DFT results

[scalar-relativistic r2SCAN] hydrogen–manganese neutral-atom pair in isolation, putative electronic ground state: energy of the HOMO with the atoms 1.2 Å apart = -4.12 eV, energy of the HOMO with the atoms 1.3 Å apart = -4.09 eV
[r2SCAN-D4//ωB97X-D3(BJ)] gas-phase dissociation GaMe(dmae) → GaMe + dmae, dmae: 2-dimethylaminoethoxo (remark: not checked against measurements): bond dissociation energy at 0 K = 2.74 eV
[rev-vdW-DF2] the reaction HI* + Cl* → HCl* + I* on W(110) (remark: this method missed its lab check): barrier height from the separately adsorbed reactants = 0.21 eV
[rev-vdW-DF2] AlH(CH3)F adsorbed on Al/Rh-terminated RhAl(110) (remark: this method missed its lab check): E_ads (negative if bound) = -2.72 eV, formation energy relative to Al(s), CH₄(g), HF(g) and H₂(g) = -3.00 eV
[harmonic transition-state theory on rev-vdW-DF2] the reaction SiF4* → SiF3* + F* on Si-terminated C49-TiSi2(021) (axes a < c < b) (remark: this method missed its lab check on barriers; DFT didn't follow the whole path): log10(kf/s⁻¹) at 200 °C = 7.0, log10(kf/s⁻¹) at 300 °C = 7.7, log10(kf/s⁻¹) at 400 °C = 8.3, log₁₀(k_−1/s⁻¹), reverse step, per site with θ = 1 for each reacting adsorbate, T = 300 °C = 4.3, log10 γ at 300 °C, γ = reaction probability per gas-surface collision = -5.7
[harmonic transition-state theory on optB88-vdW//rev-vdW-DF2] bond-breaking step that turns adsorbed CH₃CH₂CH₂ into adsorbed CH₃CHCH₂ plus hydrogen adatom on Al/Ir-terminated IrAl(110) (remark: the same calculation in rev-vdW-DF2 missed its lab check on barriers): log10(kf/s⁻¹) at 200 °C = 6.5, log10(kf/s⁻¹) at 300 °C = 7.6, log10(kf/s⁻¹) at 400 °C = 8.4, log₁₀(k_−1/s⁻¹), reverse step, per site with θ = 1 for each reacting adsorbate, T = 300 °C = 2.1
[DFT (PBEsol)] Si at the coincidence interface of Ru(0001) with Al-terminated α-Al2O3(0001), solute coverage 1 atom per 0.76 nm², 3:1 coincidence cell, 30° rotation, Al₂O₃ strained -1.6% and -1.6% (remark: the same calculation in r2SCAN missed its lab check; an idealized interface, with no sites tried inside the Al2O3; the cell's two interfaces act on each other across the thin layer): Rice-Wang change in cleavage work per impurity atom (negative when embrittling), impurity left on the Ru side of the cleaved interface = -0.57 eV
[RPBE on rescaled r2SCAN geometries] Ir (Fm3̄m, #225), unsupported 1.16-nm-thick nanosheet with (100) faces, made, thickness: 6 atomic layers, adsorbate: N (ordered, top side only), coverage: 6.7 atoms/nm² (remark: this method missed its lab check on elements' work functions): mean work function φ (upper and lower surfaces) = 5.39 eV
[DFT (r2SCAN)] sapphire (Al₂O₃), Ge substituting for Al (Ge_Al), defect charge of -1 (remark: such values missed their lab check, which had only other elements): initial-state Al 2p core-level binding energy shift relative to the pristine crystal for an atom 2.8 Å from the defect center = -0.55 eV, Al 2p core-electron binding energy shift ΔCEBE referenced to defect-free bulk (initial-state model, mean of 3 atoms at a distance of 2.9 Å from the defect centre) = -0.44 eV, Al 2p core-electron binding energy shift ΔCEBE referenced to defect-free bulk (initial-state model, mean of 3 atoms at a distance of 3.1 Å from the defect centre) = -0.44 eV
[r2SCAN+rVV10] (Lu, Ta) co-doped monoclinic HfO₂ (P21/c) with 6.25% Lu and 6.25% Ta on the cation sites, zero stress, one Hf₂₈Lu₂Ta₂O₆₄ special quasirandom structure (SQS) (remark: not checked against measurements): smallest of the three pseudocubic lattice parameters = 5.093 Å, intermediate pseudocubic lattice constant = 5.188 Å, largest of the three pseudocubic cell lengths = 5.260 Å
[LAK on r2SCAN geometries] low-density amorphous structure of InGaZnO₄ at 4.75 grams per cubic centimetre, In atom (bonded to 5 O; 3.82 Å from the defect) at an O vacancy holding one H (charge +1; as H on metal; the missing O was bonded to 2 In and 1 Ga; nearest metals Ga at 1.7 Å, In at 2.1 Å, Zn at 3.3 Å, In at 3.4 Å and In at 3.6 Å) (remark: such values missed their lab check, which had only other elements; a learned potential made the glass; includes a lasting rearrangement of the glass): nuclear quadrupole interaction constant C_Q(¹¹⁵In) = -106 MHz
[DFT (r2SCAN)] added La atom in a-Si:H (H content 10 at.%), energetically preferred site of each cell, arithmetic mean over cells (remark: not checked against measurements; a learned potential made the glass): (+3/+1) transition level above the valence band = 0.07 eV